{"compound": "free-standing (110) slab of tetragonal (P42/nmc) Hf₀.₅Zr₀.₅O₂ with 6 cation layers", "system": "Miller indices referred to a 3.6 × 3.6 × 5.2 Å cell, alternating Hf and Zr planes, under -1.5% biaxial strain, clean surfaces", "method": "PBEsol on r2SCAN+rVV10 geometries", "remark": "not checked against measurements", "relative energy of the identically strained bulk counterpart (unstrained monoclinic P21/c bulk taken as zero) [meV per cation]": 122.4}
{"compound": "free-standing (111) slab of polar orthorhombic (Pca21) HfO₂ with 5 cation layers", "system": "clean slab at -1.5% equibiaxial strain, polar axis along [001]", "method": "r2SCAN on r2SCAN+rVV10 geometries", "remark": "not checked against measurements", "relative energy of the identically strained bulk counterpart (unstrained monoclinic P21/c bulk taken as zero) [meV per cation]": 88.7, "vacuum level difference between the polar faces (positive minus negative) [eV]": -2.46}